PBEsol gives MnS (I-4m2) (+1% biaxial strain in the (001) plane) a magnetic moment of 0.00 μ_B/atom.
PBEsol predicts that CoNb<sub>2</sub>Ru<sub>3</sub>Ti<sub>2</sub> (Fmmm) (-2.25% biaxial strain in the (100) plane, other dimensions held) (remark: doubtful) has a magnetic moment of 0.00 μ_B/atom.
PBEsol predicts that CoCuNi (Cm) has a magnetic moment of 0.71 μ_B/atom.
PBE gives O<sub>6</sub>RuSr<sub>2</sub>Zr (C2/m) (+3% uniaxial strain along [100], other dimensions held) a magnetic moment of 0.20 μ_B/atom.
PBE gives BiMgMn (F-43m) a magnetic moment of 1.30 μ_B/atom.
PBE gives Cr<sub>3</sub>Li<sub>2</sub>NbO<sub>8</sub> (R-3m) (remark: not the ground state) a magnetic moment of 0.64 μ_B/atom.
PBEsol gives Co3Pt2Ni3 (Pm) (+3% uniaxial strain along [010]) a magnetic moment of 0.96 μ_B/atom.
LDA gives Cr<sub>2</sub>SeTe (P4mm) (+2.4% uniaxial strain along [100], other dimensions held) a magnetic moment of 0.15 μ_B/atom.
PBEsol gives a 2D slab of Br<sub>6</sub>NiRu (remark: doubtful) a magnetic moment of 0.00 μ_B/atom.
r²SCAN predicts that O<sub>6</sub>Pb<sub>2</sub>RuTi (Pmm2) (-1.6% biaxial strain in the (001) plane) has a magnetic moment of 0.20 μ_B/atom.
Experimentally, SrRuO3 (orthorhombic) has a saturation moment per atom of 0.28 μB (low temperature). PBE predicts that cubic SrRuO3 (Pm-3m) (remark: doubtful) has a magnetic moment of 0.30 μ_B/atom.
AM05 predicts that CrF<sub>6</sub>K<sub>3</sub> (Fm-3m) has a magnetic moment of 0.30 μ_B/atom.
PBE+U predicts that AuGdSi<sub>2</sub> (Immm) has a magnetic moment of 0.00 μ_B/atom.
rev-vdW-DF2 gives B<sub>2</sub>FeN<sub>3</sub> (R32) (-1.6% biaxial strain in the (0001) plane) a magnetic moment of 0.17 μ_B/atom.
PBE+U gives ZnFeCoO4 (P4122) a magnetic moment of 0.00 μ_B/atom.
PBEsol predicts that Co3Pt2Pd (P4/mmm) (+0.8% uniaxial strain along [110]) has a magnetic moment of 1.11 μ_B/atom.